DFT results

HSE run on Ga1 In1 O4 Zn1 (space group R3m), Bᵢ, ordered cell, defect charge +3 finished: smallest eigenvalue of the on-site force-constant matrix of B = 15.2 eV/Å², intermediate principal value of the onsite force-constant tensor Φii of the boron atom = 46.5 eV/Å², B self-force constant along the stiffest principal axis = 50.0 eV/Å²